With DFT (r2SCAN), we obtain for monoclinic Ba$_{3}$LaO$_{4}$ (space group No. 12) an a-axis length of 12.76 Å, a b of 3.808 Å and a unit-cell parameter c of 6.682 Å. Calculations on the (111) face of cubic Mg$_{6}$Bi$_{2}$N (space group No. 225) (film 10.4 angstroms in thickness) with MACE-MPA-0 (machine-learned potential) yield a specific surface energy of 0.37 J/m^2. Calculations on triclinic Ag$_{2}$Ga$_{2}$SSe$_{3}$ (space group No. 1) with DFT (r2SCAN) yield an average DOS within approximately ±0.4 eV of the Fermi level of 0.135 states/eV per atom. Calculations on the (100) face of tetragonal EuGa$_{4}$ (space group No. 139) (film 8.6 angstroms in thickness) with HISS (remark: doubtful: it includes the strain energy of another functional's geometry) yield a specific surface energy of 0.78 J/m^2. Calculations on the (0001) face of trigonal CdSb$_{2}$ (space group No. 164) (film 11.0 angstroms in thickness) with DFT (LDA) yield an average DOS within approximately ±0.2 eV of the Fermi level of 0.698 states/eV per atom. Calculations on a bismuth substitutional on niobium ($\mathrm{Bi_{Nb}}$) in trigonal NbS (space group No. 164) (substitution level 1/18) with SG4 yield an average DOS within approximately ±0.4 eV of the Fermi level of 0.602 states/eV per atom. Calculations on NbV4In (space group F-43m) with hybrid DFT (HSE06) yield an average DOS within approximately ±0.4 eV of the Fermi level of 0.868 states/eV per atom. Calculations on tetragonal PuSF (space group No. 129) with DFT-PBEsol (remark: doubtful) yield an average DOS within approximately ±0.4 eV of the Fermi level of 1.664 states/eV per atom and an electron spin polarization in an energy window around E$_{F}$ of 100 %.